rutile (titanium dioxide), Mn(Ti) defect, charge 0, spin 3/2, about D2h symmetry; PBEsol on HSE06 geometries; total spin-up minus spin-down population of the Mn atoms: 2.65 electrons; total spin-up minus spin-down population of the O atoms: 0.25 electrons; total spin-up minus spin-down population of the Ti atoms: 0.10 electrons